the gas-phase reaction SiH(NMe2)3 → Si(NMe2)2 + HNMe2 / r2SCAN-D4//PBE0-D3(BJ) (remark: not checked against measurements) / enthalpy of reaction at 298 K 202.4 kJ mol⁻¹
bare copper(111), RuO4 adsorbed on a full inhibitor layer of butylamine (bound by BuNH2 → C4H10N* + ½ H2; 6.1 per nm²), less one molecule per cell,, surface cell area 1.48 nm² / r2SCAN+rVV10 (remark: not checked against measurements) / adsorption energy of the intact molecule, negative when bound -3.59 eV
Sn at the coincidence interface of Al(111) with Al2-terminated α-Al2O3(0001), one solute atom per 0.83 nm², matched at 3:1 surface cells, rotated by 30°, Al2O3 strained by 2.8% and 2.8% / GGA-PBEsol (remark: not checked against measurements; an idealized interface, with no sites tried inside the Al2O3; the interface's composition is only metastable) / E_seg,min (from a bulk Al substitutional site, negative if bound) -0.23 eV
gaseous WCl2⁻, quartet, anion of: tungsten dichloride / B2GP-PLYP-D3(BJ)//ωB97X-D3(BJ) (remark: a ground state's spin is unsure) / electronic energy difference (sextet minus quartet) 0.02 eV
amorphous In-Ga-Zn oxide (In:Ga:Zn = 5:1:6), In atom (bonded to 6 O at 2.07 to 2.35 Å), defect-free, quenched sample 2 / LAK on r2SCAN geometries (remark: such values missed their lab check, which had only other elements; a learned potential made the glass) / ¹¹⁵In quadrupole coupling C_Q (eQV_zz/h) -217 MHz
gas-phase dissociative ionization e⁻ + Te(vinyl) → Te⁺ + C2H3 + 2 e⁻ / B2GP-PLYP-D3(BJ)//ωB97X-D3(BJ) (remark: not checked against measurements) / thermodynamic threshold (T = 0 K) 11.53 eV
cubic Y₂O₃ (No. 206), F dopant on an O site complexed with an Y monovacancy, ground-state structure at each charge state q / DD-r2SCAN (remark: not checked against measurements) / lowest eigenvalue of the elastic dipole tensor in charge state -2, with the Fermi level at the VBM (positive for lattice expansion) 5.6 eV / intermediate principal value of the elastic dipole tensor (positive = expansive) for charge state -2, Fermi level at the VBM 7.8 eV / highest elastic dipole principal value for the defect with charge -2, Fermi level at the top of the valence band (expansion positive) 17.3 eV
polar orthorhombic (Pca21) ZrO2 with Ce on 6.25% of the cation sites, (111) film at +3% biaxial strain, one quasi-random Zr30Ce2O64 cell, uniform polarization reversal through the tetragonal structure / GGA-PBEsol (remark: the same calculation in r2SCAN+rVV10 missed its lab check; probably an upper bound; the tetragonal structure is distorted; real films switch at far lower fields) / intrinsic Ec from the steepest slope of the path (forward) 11.6 MV/cm / Ec,int from the path's maximum slope, backward direction 5.6 MV/cm
monoclinic ordered Hf₀.₅Zr₀.₅O₂ (No. 7), F dopant on an O site complexed with a W dopant on a Hf site, chemically ordered alloy, most stable configuration at every charge state / HSE (remark: the supercell may bias an open shell's anisotropy; not checked against measurements) / CTL (+1/0) referenced to the valence band edge, cell volume changed hydrostatically by -1.5% 4.557 eV / CTL (+1/0) referenced to the valence band edge, cell volume changed hydrostatically by +1.5% 4.335 eV / (+1/0) charge transition level above the VBM at -2% biaxial strain in the (001) plane 4.552 eV / (+1/0) charge transition level above the VBM at +2% biaxial strain in the (001) plane 4.283 eV / (+1/0) charge transition level above the VBM at -1% strain under uniaxial stress along [100] 4.467 eV / (+1/0) charge transition level above the VBM at +1% strain under uniaxial stress along [100] 4.418 eV
CH₃N(CH₃)CH₂C(CH₂)O on Ni-terminated δ-Ni₂Si(100), indexed with b < a < c / r2SCAN+rVV10//rev-vdW-DF2 (remark: the same calculation in rev-vdW-DF2 missed its lab check) / E_f (vs. CH₄(g), H₂O(g), NH₃(g), H₂(g)) 3.92 eV
2-dimethylaminoethanol adsorbed on hydroxylated α-Al2O3(0001), with 15.3 bridging OH per nm², not dissociated, surface concentration 0.73E14 cm-2 / ωB97M-V//r2SCAN+rVV10 (remark: not checked against measurements) / ΔE_ads (negative means binding) -1.03 eV
M-phase (P21/c) HfO₂ (001) film with 6 layers of metal ions and vacuum on both sides, double-sided NH₃ adsorption, 2 per side per 26 Å² cell / HSE06 on r2SCAN+rVV10 geometries (remark: not checked against measurements) / E_surf (mean of both faces, relative to the crystal and free NH3 at 0 K) 0.51 J/m2 / E − E_ref (ref.: bulk monoclinic P21/c with isolated NH₃ at 0 K) 140.4 meV per cation / average adsorption energy E_ads per NH₃ molecule, referenced to the clean slab (negative if favourable) -0.905 eV